{"compound": "beta-silicon carbide", "system": "W atom occupying a Si lattice site", "method": "DD-RSH-CAM", "300 K emission peak width (FWHM) for capture of a CBM electron by the +2 charge state [eV]": 0.46}
{"compound": "tetragonal LaZn₂Al₂", "space_group": "I4/mmm", "system": "(112) surface, outermost layer Zn, subsurface LaAl₂", "method": "r2SCAN meta-GGA", "surface formation energy [J/m²]": 1.18}
{"compound": "alpha-BaSn(PO₄)₂", "system": "O interstitial", "method": "HSE06 hybrid DFT", "remark": "further charges may be stable", "(1+/0) CTL above the VBM [eV]": 2.18, "(1+/0) CTL below the CBM [eV]": 3.76, "(0/2-) CTL above the VBM [eV]": 3.31, "(0/2-) CTL below the CBM [eV]": 2.63}
{"compound": "tetragonal indium(III) telluride", "space_group": "I4₁md", "system": "Te interstitial", "method": "r2SCAN+rVV10 with HSE06 band edges", "remark": "further charges may be stable", "photoluminescence linewidth at room temperature for recombination of a valence-band hole with the defect in charge state -2 [eV]": 0.31}
{"compound": "Sb₁.₅Bi₀.₅Se₃", "space_group": "Pnma", "system": "disordered solid solution", "method": "r2SCAN+rVV10", "average volume per atom [Å3/atom]": 28.0}
{"compound": "Zr6Ru7Ga16", "space_group": "Fm-3m", "system": "neutral Ru vacancy, site 4a at 0 0 0, Ru-rich", "method": "r2SCAN meta-GGA", "defect formation enthalpy ΔHf [eV]": 0.93}
{"compound": "Al2CS", "space_group": "P-4m2", "system": "F on S's site, in the growth that favours it most", "method": "r2SCAN with HSE06 band edges", "defect formation energy with EF halfway between the VBM and CBM [eV]": 0.42}
{"compound": "monoclinic Ca₂V₃O₈", "space_group": "C2/m", "system": "(311̄) surface, outermost layer 2 O, subsurface VO", "method": "r2SCAN+U", "filled surface-state position with respect to the VB maximum [eV]": 0.24, "directionally averaged tensile surface stress [N/m]": 0.5}